We ran r²SCAN on Sr6PtAg2 (space group P21/c) and found that its electrons per atom (filled shells, Pt 5d) is 9.6, its band centre from the Fermi level (filled shells, Pt 5d) is -3.17 eV, its electrons per atom (filled shells, Ag 4d) is 9.9 and its band centre from the Fermi level (filled shells, Ag 4d) is -4.92 eV.
When FeRu₄Ga₃ (space group I4/mmm) is calculated with r²SCAN, the largest spin moment within a sphere is 2.99 μB.